Computed values

- Fe2Co5Si (space group P4/mmm): DFT (r2SCAN) computed band gap 0.0 eV
- Ag2BeSiTe4 (space group I-4): HSE06+D3 computed band gap 1.8 eV